According to PBEsol, a neutral Cu vacancy defect (site 2 of 2) in Cu6PtZn (space group P4/mmm) (32 atoms per supercell) has a near-Fermi-level density of states (DOS, window half-width ≈ 0.4 eV) of 0.301 states/eV per atom. At the HSE06 level, an Au atom occupying a Sn lattice site in SnTa3 (space group Pm-3n) (sublattice concentration 1/8) shows a near-Fermi-level density of states (DOS, window half-width ≈ 0.4 eV) of 0.766 states/eV per atom. According to r2SCAN+D3(BJ), Ag12In3Sn (space group Fmmm) has a near-Fermi-level density of states (DOS, window half-width ≈ 0.4 eV) of 0.297 states/eV per atom. According to r²SCAN, Ir substituting for Pd in L12 PdCu3 (space group Pm-3m) (1 in 8) has a near-Fermi-level density of states (DOS, window half-width ≈ 0.4 eV) of 0.438 states/eV per atom. At the optPBE-vdW level, an As atom occupying a Sn lattice site in IrSn (space group P-3m1) (sublattice concentration 1/18) shows a near-Fermi-level density of states (DOS, window half-width ≈ 0.4 eV) of 0.407 states/eV per atom. According to PBEsol, an As atom occupying a P lattice site in AlCu5P (space group P4/mmm) (sublattice concentration 1/4) has a near-Fermi-level density of states (DOS, window half-width ≈ 0.4 eV) of 0.303 states/eV per atom. According to HSE06, In2Sn2Sr3 (space group Immm) has a near-Fermi-level density of states (DOS, window half-width ≈ 0.4 eV) of 0.275 states/eV per atom. At the vdW-DF3-opt2 level, GeHf4InN2 (space group P-6m2) shows a near-Fermi-level density of states (DOS, window half-width ≈ 0.4 eV) of 0.387 states/eV per atom.